near-interface Ga vacancy, SiO2 on (1-100) GaN, 6.3 Å from the interface 1 plane, in GaN, coordinated to 4 N
functional: HISS
remark: one site in one model; a metastable level in HSE06; the defect moves or rebonds away from this site; the same calculation in HSE06 missed its lab check
transition level above valence band of GaN (+3/+2): 1.33 eV

O vacancy decorated with 2 H atoms in the interfacial region of Al2O3 on GaN(0001), Ga-face (0001) GaN/a-Al2O3 interface 1, 1.1 Å into the Al2O3
functional: TASK
remark: one site in one model; one charge is only metastable; the passivant doesn't stay bonded at the defect; the same calculation in HSE06 missed its lab check
transition level above valence band of GaN (+3/+2): -0.96 eV

V_Ga close to the coherent Al0.25Ga0.75N/GaN(0001) heterointerface, Al0.25Ga0.75N strained to GaN, 6.1 Å from interface 2 into the Al0.25Ga0.75N facing the N-polar (000-1) face of GaN, bonded to 4 N
functional: HISS
remark: one site in one model; the same calculation in HSE06 missed its lab check
transition level above valence band of GaN (0/-1): 1.58 eV
transition level above valence band of GaN (-1/-2): 2.09 eV
transition level above valence band of GaN (-2/-3): 2.56 eV